Computed values

orthorhombic GeNa$_2$Zn in #63
functional: DFT (r2SCAN)
elastic constant (C11): 57.9 GPa
elastic constant (C12): 4.8 GPa
elastic constant (C13): 7.0 GPa
elastic constant (C22): 58.1 GPa
elastic constant (C23): 24.0 GPa
elastic constant (C33): 52.5 GPa

tetragonal Au$_3$Sn in #139
functional: DFT (r2SCAN)
remark: elastically unstable
elastic constant (C11): 128 GPa
elastic constant (C12): 98.1 GPa
elastic constant (C13): 109 GPa
elastic constant (C33): 141 GPa
elastic constant (C44): 11.7 GPa
elastic constant (C66): -7.0 GPa